{"compound": "antipolar Pbca phase of ZrO₂ with La substituted on 6.25% of the cation sites and 1.56% of the O sites vacant for charge compensation", "system": "clamped to the polar phase's (111) plane at +3% biaxial strain, in its own lowest orientation, one quasi-random Zr30La2O63 cell", "method": "r2SCAN+rVV10", "effective number of nearest neighbors of La": 7.3, "mean interatomic distance from La to its bonded neighbors [Å]": 2.452, "effective number of nearest neighbors of Zr": 6.5, "mean interatomic distance from Zr to its bonded neighbors [Å]": 2.158, "effective number of nearest neighbors of O": 3.3, "mean interatomic distance from O to its bonded neighbors [Å]": 2.165}
{"compound": "lanthanum-doped tetragonal Hf₀.₇₅Zr₀.₂₅O₂ (space group P42/nmc) with La on 6.25% of its cation sites and compensating vacancies on 1.56% of its O sites", "system": "stress-free, one quasi-random Hf23Zr7La2O63 cell", "method": "r2SCAN+rVV10", "remark": "the tetragonal cell is distorted, and is tetragonal only on average", "effective number of nearest neighbors of La": 7.1, "mean interatomic distance from La to its bonded neighbors [Å]": 2.420, "effective number of nearest neighbors of Hf": 6.5, "mean interatomic distance from Hf to its bonded neighbors [Å]": 2.130, "effective number of nearest neighbors of Zr": 6.7, "mean interatomic distance from Zr to its bonded neighbors [Å]": 2.149}
{"compound": "antipolar Pbca phase of HfO₂ with La substituted on 12.5% of the cation sites and 3.12% of the O sites vacant for charge compensation", "system": "clamped to the polar phase's (111) plane at 0% biaxial strain, in its own lowest orientation, one quasi-random Hf28La4O62 cell", "method": "r2SCAN+rVV10", "effective number of nearest neighbors of La": 7.0, "mean interatomic distance from La to its bonded neighbors [Å]": 2.420, "effective number of nearest neighbors of Hf": 6.5, "mean interatomic distance from Hf to its bonded neighbors [Å]": 2.129, "effective number of nearest neighbors of O": 3.2, "mean interatomic distance from O to its bonded neighbors [Å]": 2.140}
{"compound": "La/P co-substituted Pca2₁ HfO₂ (La on 3.12% of cation sites, P on 3.12% of cation sites)", "system": "stress-free, one quasi-random Hf30LaPO64 cell", "method": "r2SCAN+rVV10", "effective number of nearest neighbors of La": 6.8, "mean interatomic distance from La to its bonded neighbors [Å]": 2.376, "effective number of nearest neighbors of Hf": 6.6, "mean interatomic distance from Hf to its bonded neighbors [Å]": 2.126, "effective number of nearest neighbors of P": 4.0, "mean interatomic distance from P to its bonded neighbors [Å]": 1.569}